MoLaSr2O6 in C2/m, monoclinic | r²SCAN+U | DOS effective mass md* of the conduction band: 2.3 m₀ | Nc at 300 K: 8.9e+19 per cm³ | energy difference from the first conduction band to the next with the same spin: 0.15 eV | valence-band hole effective mass: 7.2 m₀ | hole DOS effective mass: 9.3 m₀ | valence band effective density of states Nv at 300 K: 7.1e+20 per cm³
ordered Ba0.5Ca1.5Ni in C2/m, monoclinic | r²SCAN+rVV10 | theoretical band gap: 0.00 eV